Calculated properties

Ti2GeSi (space group #11), P interstitial / r²SCAN / interstitial phosphorus binding energy: -2.63 eV / change in cell volume induced by one extra phosphorus atom: 18.0 Å^3 / difference in total cell magnetic moment (with minus without one interstitial P atom): 0.00 μ_B